{"compound": "GeSi11", "space_group": "Fmm2", "system": "neutral silicon-site vacancy (site 5 of 8), supercell of 36 atoms, under germanium-rich conditions", "method": "HSE06", "remark": "doubtful: it includes the strain energy of another functional's geometry", "formation energy [eV]": 4.15}